1. tetragonal IrRh4In5 [P4/mmm, No. 123]: HSE06 calculated band gap 0.00 eV
2. cubic lutetium polonide(110) surface [Fm-3m, No. 225], 8.7 Å slab: r2SCAN+SOC (remark: doubtful: it includes the strain energy of another functional's geometry) surface energy 0.49 J/m2
3. Au4In5Sn3 [Fmm2]: PBEsol density of states within about 0.4 eV of the Fermi level 0.351 states/eV per atom
4. tetragonal MgNbZn2 [P4/mmm, No. 123], Va_Zn×, 32-atom simulation cell, with respect to the elemental phases: optPBE-vdW formation energy 1.28 eV
5. KAuCl2 [C2/m], (100) surface, 12.2 Å film: LDA ionization potential 6.29 eV
6. tetragonal Nb5W4(110) surface [I4/mmm, No. 139], 13.7 Å slab: SevenNet-l3i5 (machine-learned potential) surface energy 2.45 J/m2
7. trigonal K2Pb2AsSb(11-20) surface [P3m1, No. 156], 8.8 Å slab: HISS calculated smallest direct gap 0.924 eV
8. monoclinic Ti4Co3IrRh4 [P2/c, No. 13]: PBEsol formation energy -0.55 eV/atom